[PET-MAD-S 1.6 (machine-learned potential)] PbGe3 (R3m, rhombohedral): elastic stiffness constant C44 = 23.32 GPa, Poisson's ratio (Hill) = 0.288, polycrystalline longitudinal elastic wave velocity vl = 3.653 km s⁻¹, speed of sound (shear waves, polycrystal) = 1.995 km s⁻¹, elastic-constant Debye temperature TD = 219.0 K
[PET-OMat-S+D3(BJ) (machine-learned potential)] KLi2Sb (R3m, rhombohedral): elastic stiffness constant C44 = 2.35 GPa, Poisson's ratio (Hill) = 0.267
[PET-OMAD-S (machine-learned potential)] Na2BaSrP2 (P-4m2): elastic stiffness constant C44 = 5.88 GPa, Poisson's ratio (Hill) = 0.359, polycrystalline longitudinal elastic wave velocity vl = 3.789 km s⁻¹, speed of sound (shear waves, polycrystal) = 1.779 km s⁻¹, elastic-constant Debye temperature TD = 191.6 K
[SevenNet-0 (machine-learned potential)] TiPdNiAu (I-4m2, tetragonal): elastic stiffness constant C44 = 58.17 GPa, Poisson's ratio (Hill) = 0.411, polycrystalline longitudinal elastic wave velocity vl = 4.259 km s⁻¹, speed of sound (shear waves, polycrystal) = 1.654 km s⁻¹, elastic-constant Debye temperature TD = 227.8 K